| Formula | System | Functional | Remark | Bader charge of Rh (ground state) [e] | Bader charge of Rh (with the core hole, counting its charge) [e] |
|---|---|---|---|---|---|
| bare Rh(111) | surface Rh atom (bonded to 9 Rh, and to Cl of the adsorbate; level with the adsorbate-free surface's top heavy atom; one of 4 alike) beside the adsorbed product of the step SiCl4 → SiCl3* + Cl*, coverage 1.01 per nm² | r²SCAN on r²SCAN+rVV10 geometries | the product may have lower forms | 0.07 | -0.05 |